## (101) surface of α-cristobalite SiO₂ with a single-silanol density of 4.9 nm⁻², O atom (in C2H6InO3; bonded to C, O and In) of the adsorbed product of the step O-InMe2* + O3 → O-InMe(OOOMe)* (earlier: InMe3 binds at O-H and loses Me as CH4), areal coverage of 0.61 per square nanometer
PBEsol ΔSCF on r2SCAN+rVV10 geometries results
remark: its lab check passed, but had no case like this; the product may have lower forms
O 1s core-electron binding energy (CEBE) from the adsorbate-free substrate's vacuum level on a scale anchored to one measured line: 539.54 eV
XPS chemical shift of O 1s from the substrate component: 1.60 eV

## amorphous HfO₂ bearing 6.7 OH groups per square nanometer, O atom (bonded to H and C, and to Hf of the surface; donating an H bond to O) of intact adsorbed hexafluoroacetylacetone (enol), areal coverage of 0.84 per square nanometer
HSE06 ΔSCF on r2SCAN+rVV10 geometries results
remark: its lab check passed, but had no case like this; one small patch, and a learned potential made the glass; at best metastable, as a reacted form is lower; a bond of the surface opens
O 1s core-electron binding energy (CEBE) from the adsorbate-free substrate's vacuum level on a scale anchored to one measured line: 538.18 eV
XPS chemical shift of O 1s from the substrate component: 3.83 eV

## TiN(001)/m-ZrO₂(010)/TiN(001) (+5.5 O/nm²), O atom (bonded to 3 Zr at 2.08 to 2.24 Å and 1 La at 2.34 Å; bonded to the added La; 4.6 Å into the monoclinic ZrO2(010) from the electrode's outer plane) at La on Zr's site (2.8 Å into the monoclinic ZrO2(010) from the electrode's outer plane) in a stack
LAK ΔSCF on r2SCAN geometries results
remark: atoms' shifts narrowly missed their lab check; one small model of the interface; includes a wider rearrangement of the stack; the oxide's binding energies are probably too high
O 1s BE (vs. E_F, calibrated to one measured line): 530.47 eV

## amorphous Al₂O₃ bearing 7.2 OH groups per square nanometer, surface O atom (bonded to H and 2 Al; donating an H bond to O; 2.5 Å below the adsorbate-free surface's top heavy atom) beside intact adsorbed SiCl4, areal coverage of 0.90 per square nanometer
PBEsol ΔSCF on r2SCAN+rVV10 geometries results
remark: its lab check passed, but had no case like this; one small patch, and a learned potential made the glass; the surface is metastable, as it has a lower form; a bond of the surface opens
O 1s core-electron binding energy (CEBE) from the adsorbate-free substrate's vacuum level on a scale anchored to one measured line: 538.00 eV
XPS chemical shift of O 1s from the substrate component: 1.96 eV

## fluorinated wurtzite ZnO(10-10), with 11.9 F per nm², O atom (in ClMoO2; bonded to Mo, and to Zn of the surface) of reacted MoO2Cl2 (split into ClMoO2 (on F, O and Zn) and Cl (on Zn)), coverage 0.75 per nm²
r2SCAN ΔSCF on r2SCAN+rVV10 geometries results
remark: its lab check passed, but had no case like this; the surface is metastable, as it has a lower form; other products may be lower; less sure, as electrons probably drifted into a level that the hole pulls down
O 1s core-electron binding energy (CEBE) from the adsorbate-free substrate's vacuum level on a scale anchored to one measured line: 537.83 eV
XPS chemical shift of O 1s from the substrate component: 0.66 eV
relaxation contribution to the O 1s chemical shift with respect to the substrate peak: 0.02 eV

## bare, unpassivated (001) surface of the C54 polymorph of TiSi₂, O atom (bonded to C; O-C 1.14 Å) of intact adsorbed W(CO)6, areal coverage of 0.64 per square nanometer
PBEsol ΔSCF on r2SCAN+rVV10 geometries results
remark: its lab check passed, but had no case like this; the thin slab distorts; the surface is metastable, as it has a lower form; at best metastable, as a reacted form is lower; a charge-transfer final state, so the main line may lie higher
O 1s BE (vs. E_F, one-point calibration to experiment): 533.11 eV

## o-Hf₀.₅Zr₀.₅O₂ layer with a TiN(111) electrode on each side, O atom (bonded to 2 Hf at 1.99 to 2.10 Å and 1 Zr at 2.13 Å; 3.6 Å into the orthorhombic Hf0.5Zr0.5O2 from the electrode's outer plane that the polarization points away from) in a stack
LAK ΔSCF on r2SCAN geometries results
remark: atoms' shifts narrowly missed their lab check; one small model of the interface; the stack's own moments are left out; the oxide's binding energies are probably too high
O 1s BE (vs. E_F, calibrated to one measured line): 531.47 eV

## clean amorphous InGaZnO₄, surface O atom (bonded to Zn, and to Ta of the adsorbate; 0.3 Å below the adsorbate-free surface's top heavy atom) beside the adsorbed product of the step Ta(NMe2)5 → Ta(NMe2)4* + NMe2*, areal coverage of 0.86 per square nanometer
HSE06 ΔSCF on r2SCAN+rVV10 geometries results
remark: its lab check passed, but had no case like this; one small patch, and a learned potential made the glass; the product may have lower forms
O 1s core-electron binding energy (CEBE) from the adsorbate-free substrate's vacuum level on a scale anchored to one measured line: 535.69 eV
XPS chemical shift of O 1s from the substrate component: -0.36 eV

## TiN(111), with a full layer of O in the places of the next N, and H on one O in three, O atom (bonded to C, and to Ti of the surface; accepting an H bond from O) of intact adsorbed hexafluoroacetylacetone (enol), coverage 1.08 per nm²
PBEsol ΔSCF on r2SCAN+rVV10 geometries results
remark: its lab check passed, but had no case like this; an idealized termination; a bond of the surface opens
O 1s BE (vs. E_F, one-point calibration to experiment): 531.60 eV

## bare Ru(0001), O atom (bonded to C, and to Ru of the surface) of intact adsorbed HCOOH, coverage 0.99 per nm²
RPBE ΔSCF on r2SCAN+rVV10 geometries results
remark: at best metastable, as a reacted form is lower
O 1s BE (vs. E_F, one-point calibration to experiment): 532.25 eV

## pristine Mo(110), O atom (bonded to C, and to Mo of the surface) of intact adsorbed tricarbonyl(2,3-dimethylbutadiene)ruthenium, areal coverage of 0.89 per square nanometer
PBEsol ΔSCF on r2SCAN+rVV10 geometries results
remark: its lab check passed, but had no case like this; at best metastable, as a reacted form is lower
O 1s BE (vs. E_F, one-point calibration to experiment): 530.93 eV